Cs₂Al₂P₂S (C2/m, #12) / GGA-PBEsol / minimum optical phonon frequency ω_min at the Γ point (imaginary modes negative): 51.95 cm-1
SrCa₄O₅ (C2/m, #12) / SevenNet-0 (machine-learned potential) / minimum optical phonon frequency ω_min at the Γ point (imaginary modes negative): 124.1 cm-1
Pd2CuAl3 (P-3m1) / EAM (force field) / minimum optical phonon frequency ω_min at the Γ point (imaginary modes negative): 43.61 cm-1
CoNiCu6 (P3m1) / SevenNet-l3i5 (machine-learned potential) / minimum optical phonon frequency ω_min at the Γ point (imaginary modes negative): 41.00 cm-1